Simulation summary

* cubic gold (Au) (space group #225), monovacancy (V_Au): PBEsol + defect scattering theory residual resistivity per atomic percent in the dilute limit 1.97 μΩ cm per at.%
* gaseous Ir(PH3), name: (phosphine)iridium: ωB97X-D3(BJ) Ir-P internuclear distance 2.101 Å
* EI fragmentation Zr(OH)₂ + e⁻ → [OH]⁺ + Zr(OH) + 2e⁻ (gas phase): B2GP-PLYP-D3(BJ)//ωB97X-D3(BJ) (remark: not checked against measurements; a ground state's spin is unsure; spin-contaminated) reaction threshold energy from thermochemistry at 0 K 18.40 eV
* *MoO₂(NH₂)Br → *MoO₂Br + *NH₂ on β-Mo₂N(001) (Mo/N-terminated): optB88-vdW//rev-vdW-DF2 (remark: this method puts whole depositions too far uphill) ΔE of reaction with adsorbates at infinite separation 0.77 eV
* tetragonal titanium monoaluminide (TiAl) (space group #123), free-standing 0.47 nm diameter [110] nanowire, indices of the four-atom cell, 3 atoms per repeat, as Al2Ti: PBEsol on rescaled r²SCAN geometries (remark: not checked against measurements; the relaxation wasn't fully converged) per-atom excess energy E_exc vs. bulk (0 K, extra atoms vs. Al metal) 1.706 eV/atom, excess energy normalised by nominal surface area (T = 0 K, extra atoms referred to aluminum metal) 2.01 J/m²
* glassy InGaZnO₄, O atom (bonded to 1 Ga and 3 Zn; 3.41 Å from the defect) at interstitial H (charge +1; as a hydroxyl; nearest metals Zn at 2.3 Å, Ga at 2.4 Å, Zn at 2.8 Å, In at 3.0 Å and Ga at 3.1 Å): DFT (r2SCAN) (remark: not checked against measurements; a learned potential made the glass; the structure isn't a minimum in HSE06; includes a lasting rearrangement of the glass; without the cell's charged background, about 0.2 eV higher per unit of positive charge; with the core hole its sign may differ) initial-state O 1s core-level shift (CLS) from the mean O binding energy in the defect-free film 0.38 eV, change in the atom's initial-state O 1s binding energy on introducing the defect 0.13 eV
* zinc-blende aluminum monophosphide, copper substitutional on aluminum (Cu_Al), q = -2, n_def = 1 × 10²⁰ cm⁻³, no scattering by free carriers: HSE06 (partly with r²SCAN force constants) + T-matrix and Boltzmann transport (remark: the same calculation in r2SCAN missed its lab check on dopants that give free carriers; the defect's scattering is probably a little low) defect contribution to the mean phonon scattering rate at 1 THz 0.13 ns⁻¹, defect contribution to the mean phonon scattering rate at 1.5 THz 1.0 ns⁻¹, defect contribution to the mean phonon scattering rate at 2 THz 7.2 ns⁻¹, defect contribution to the mean phonon scattering rate at 3 THz 190 ns⁻¹, defect contribution to the mean phonon scattering rate at 4 THz 82 ns⁻¹, defect contribution to the mean phonon scattering rate at 6 THz 94 ns⁻¹
* gas-phase reaction AlH2(NCO) → AlH2 + NCO: PBE0-D3(BJ) (remark: not checked against measurements) bond dissociation enthalpy at 298 K 505.7 kJ/mol, reaction entropy change at 298 K, 1 bar 152 J/(mol K)
* cubic scandium sesquioxide (space group #206), sodium interstitial (Naᵢ): hybrid DFT (HSE06) shortest Na–O separation, defect charge +1 2.22 Å, shortest Na–O separation, defect charge 0 2.19 Å
* amorphous multicomponent oxide with In, Ga and Zn cations in a mole ratio of 2:1:2, O atom (neighbours Zn at 1.91 Å (which has 4 O), In at 2.14 Å (5 O), In at 2.21 Å (6 O), Zn at 2.24 Å (5 O)), sample 2, generated by quenching, no defect introduced: r²SCAN ΔSCF (remark: not checked against measurements; a learned potential made the glass) ΔE_B(O 1s) with respect to the pristine-film O average -0.45 eV
* Pca2_1 Hf₀.₅Zr₀.₅O₂ (011) slab in vacuum (8 cation layers), P_s along c, interleaved Hf and Zr atomic layers, each surface carrying 1 H₂O and the positive one donating 1 H⁺ to the negative one, counts per 37 Å² cell: r²SCAN on r²SCAN+rVV10 geometries (remark: not checked against measurements; sensitive to the arrangement of H) vacuum level difference between the polar faces (positive minus negative) 0.26 eV
* bare TiN(100), ordered monolayer of the phosphonic acid C2H7O3P (R-PO(OH)2 → RPO3H* + ½ H2, R = ethyl): r²SCAN+rVV10 on rev-vdW-DF2 geometries (remark: not checked against measurements; a small difference, which magnifies errors) reaction energy ΔE_r per molecule inserted into the monolayer (from 3.20 to 3.74 molecules/nm², negative if downhill) -3.1 eV, reaction energy ΔE_r per molecule inserted into the monolayer (from 3.74 to 4.48 molecules/nm², negative if downhill) -3.6 eV
* Al₂O₃ with an amorphous structure, reaction Al-O + CH3OH → Al-OCH3 + H-O of one molecule with one Al-O bond, one bond selected for low product energy, r = 1.72 Å, CN(attacked Al) = 4 O, CN(leaving O) = 3 Al, angles to the bond at the leaving atom 127° and 148°: PBE0-D3(BJ) on r²SCAN+rVV10 geometries (remark: a learned potential made the glass; the molecule falls apart with no barrier; the attacked bond doesn't fully break) calculated Γ-point electronic gap of the cell in the reaction's final state 6.50 eV
* amorphous In-Ga-Zn oxide (In:Ga:Zn = 1:3:2), O atom (bonded to 2 Ga and 2 Zn; 2.48 Å from the defect) (the higher in coupling of 2 such) at an O vacancy holding two H (charge 0; as two H on metals; the missing O was bonded to 1 Ga and 3 Zn; nearest metals Ga at 1.8 Å, Zn at 2.0 Å, Zn at 2.2 Å, Zn at 2.2 Å and Ga at 3.0 Å): HSE06 on r²SCAN geometries (remark: such values missed their lab check; a learned potential made the glass; the sign means little, as η is near 1) ¹⁷O NMR quadrupolar coupling parameter C_Q -2.88 MHz
* an isolated pair of neutral Ar and Tl atoms, lowest electronic state found, relative to the separate atoms: scalar-relativistic MP2 (remark: not checked against measurements; lacks spin-orbit coupling, which matters here) interaction energy at a separation of 1.6 Å 18.66 eV, interaction energy at a separation of 1.8 Å 9.322 eV, interaction energy at a separation of 2 Å 4.692 eV, interaction energy at a separation of 2.2 Å 2.346 eV, interaction energy at a separation of 2.4 Å 1.142 eV, interaction energy at a separation of 2.6 Å 0.525 eV
* reaction InClI(g) + e⁻ → InI⁺(g) + Cl⁻(g) + e⁻: CCSD(T)//ωB97X-D3(BJ) (remark: not checked against measurements) reaction threshold energy from thermochemistry at 0 K 7.20 eV
* elementary step SiH₄* → SiH₃* + H* on N(CH₃)₂-covered Mo(110) with 4.5 preadsorbed N(CH₃)₂ per nm², surface cell area 1.12 nm²: rev-vdW-DF2 (remark: not checked against measurements; the layer rearranges into a higher form than its reference, and a lower one may exist; an adsorbed state may be short-lived; it may split as it lands) ΔE of reaction with adsorbates at infinite separation -1.24 eV
* amorphous Ga-Zn mixed oxide with a molar Ga-to-Zn ratio of 2:1, O atom (of a hydroxyl; neighbours Ga at 1.90 Å (which has 4 O), Zn at 1.99 Å (4 O), Zn at 2.19 Å (4 O); H at 1.005 Å; 1.01 Å from the defect) at interstitial H (charge -1; as a hydroxyl; nearest metals Ga at 2.4 Å, Zn at 2.4 Å, Ga at 2.7 Å, Ga at 2.9 Å and Ga at 2.9 Å): DFT (r2SCAN) (remark: such values missed their lab check; a learned potential made the glass; metals trap two of the electrons, and in HSE06 such forms are almost never as stable as charge +1; includes a lasting rearrangement of the glass) ¹⁷O NMR quadrupolar coupling parameter C_Q -4.08 MHz, quadrupolar asymmetry parameter η_Q 0.85
* an extra H atom in amorphous TiN, mean over cells: r²SCAN on a learned potential's geometries (remark: a learned potential made the glass; too high, as those sites weren't relaxed in DFT) median energy of its other sites above the most stable 1.85 eV
* amorphous HfO₂/amorphous In₃GaZn₂O₈ heterostructure, Zn atom (bonded to 3 O at 1.91 to 2.01 Å and 1 N at 2.07 Å; bonded to the added N; 1.4 Å into the amorphous In3GaZn2O8 from the interface) at N on O's site with added H (charge 0; 2.4 Å into the amorphous In3GaZn2O8 from the interface) in a stack: PBEsol ΔSCF on HSE06 geometries (remark: atoms' shifts narrowly missed their lab check; one small model of the interface; a lower structure may be missing) Zn 2p chemical shift from the average binding energy in the bulk-like region of the amorphous In₃GaZn₂O₈ in the absence of the defect -0.03 eV, zinc 2p chemical shift excluding final-state screening, referred to the average photoemission line inside the amorphous In₃GaZn₂O₈ film without the defect 0.20 eV, final-state contribution to the Zn 2p core-level shift relative to the mean line inside defect-free amorphous In₃GaZn₂O₈ -0.23 eV
* reaction Sc(acac)3* → Sc(acac)2* + acac* on Sc/Si-terminated ScSi(010) (axes c < a < b), acac: acetylacetonate: harmonic transition-state theory on RPBE//rev-vdW-DF2 (remark: the program warned about an electronic state) decadic logarithm of the forward rate coefficient in s⁻¹ at 200 °C 6.6, decadic logarithm of the forward rate coefficient in s⁻¹ at 300 °C 7.9, decadic logarithm of the forward rate coefficient in s⁻¹ at 400 °C 8.8, common logarithm of the rate constant of the back reaction in s⁻¹ per site, at 300 °C and unit coverages 2.0, log10 of the reactive sticking probability at 300 °C 0.0
* pseudomorphic Cu on the bare Ti-face of TiN(111), 2 ML: r²SCAN+rVV10 (remark: the slab's magnetism may be an artefact) work function 4.48 eV, nearest-neighbor distance from the first layer to substrate Ti 2.65 Å, first-layer Bader charge per atom -0.53 e, layer-resolved Hirshfeld spin moment per atom of the top layer, absolute value 0.00 μB, top-layer d-band centroid relative to the Fermi energy -1.97 eV
* Ce-alloyed polar Pca2₁ HfO₂ with Ce on 6.25% of cation sites, (111) film, in-plane biaxial strain -2%, a single quasi-random Hf₃₀Ce₂O₆₄ configuration: DFT-LDA (remark: not checked against measurements) calculated band gap E_g (counting any defect levels) 2.23 eV
* SiIN(C(CH3)(NCH3))(CH3) adsorbed on Ru/Si-terminated CsCl-type RuSi(110): rev-vdW-DF2 (remark: this method missed its lab check) formation energy with gas-phase CH₄, NH₃, SiH₄, HI and H₂ molecules as reference 1.24 eV
* Ru(C₂H₅)* + O* -> Ru(C₂H₄)* + OH* on Ru (0001): RPBE//rev-vdW-DF2 (remark: this method puts whole depositions too far uphill) ΔE of reaction with adsorbates at infinite separation 0.85 eV
* the gas-phase dissociative ionization e⁻ + MoCp2Cl2 → MoCpCl2 + Cp⁺ + 2 e⁻: ωB97M-V//ωB97X-D3(BJ) (remark: not checked against measurements) reaction threshold energy from thermochemistry at 0 K 10.86 eV
* Rh(CH₂CHCH₂)₃* + O* -> Rh(CH₂CHCH₂)₂* + CH₂CHCH₂O* on Rh (111): optB88-vdW//rev-vdW-DF2 (remark: this method puts whole depositions too far uphill) ΔE of reaction with adsorbates at infinite separation -1.75 eV
* hexagonal elemental silicon (Si) (space group #194), Tl on Si's site at the I3 (T2) stacking fault on (0001), defect charge of -1: PBEsol on rescaled r²SCAN geometries (VASP) (remark: not checked against measurements) segregation energy at the site closest to the fault plane (negative = bound) 0.012 eV
* hexagonal zirconium (Zr) (space group #194), tungsten diffusion via vacancies, replacing zirconium, with a zirconium-site vacancy as its partner: optB86b-vdW on r²SCAN geometries (remark: not checked against measurements) migration energy in the (001) plane 0.77 eV, E_m (3D), upper bound 0.97 eV, highest saddle-point energy for solute jumps, relative to the most stable solute–vacancy pair 0.77 eV, solute–vacancy binding enthalpy at 0 K (positive when the pair is bound) 0.17 eV
* gas-phase dissociative electron attachment e⁻ + BH2Me → BHMe⁻ + H: B2GP-PLYP-D3(BJ)//ωB97X-D3(BJ) (remark: not checked against measurements) reaction threshold energy from thermochemistry at 0 K 4.48 eV
* anatase-type TiO₂ with a clean exposed (101) plane, ordered monolayer of the thiol C12H23F3S (R-SH → RS* + H*, R = 12,12,12-trifluorododecyl, H* on a surface anion), 3.88 molecules/nm², 3 per cell: optB88-vdW on rev-vdW-DF2 geometries (remark: this kind of calculation missed its lab check; such changes were mostly too negative; protons moved, so the layer isn't quite the equation's product) vacuum level shift ΔE_vac on coating, excluding band bending 0.28 eV
* Al/Sc-terminated L12 Al3Sc(100) with a flat, clean surface, primitive 2D unit cell of the surface: DFT (r2SCAN) change in the topmost interlayer distance, relative to its unrelaxed value -2.3 %